At the r²SCAN level, O vacancy in the vicinity of the a-SiO$_2$/a-Al$_2$O$_3$ interface (depth in a-Al$_2$O$_3$ = 2.1 Å, relative to interface 1) (remark: one site in one model; a metastable level in HSE06; the same calculation in HSE06 missed its lab check) shows a thermodynamic charge-state transition energy (+1/0) measured from the valence band top of amorphous Al$_2$O$_3$ of 2.51 eV.